Calculated properties

| compound | space group | system | theory | result |
|---|---|---|---|---|
| NaFeO2 | C2/m | +2.4% biaxial strain in the (100) plane | hybrid DFT (HSE06) | calculated band gap 2.9 eV |
| RuFeNiAl | F-43m | - | revPBE | density of states within about 0.2 eV of the Fermi level 0.754 states/eV per atom; mean Fermi velocity 2.493 10⁵ m/s; spin polarisation near the Fermi level -62.63 %; largest spin moment on one atom 2.963 μB |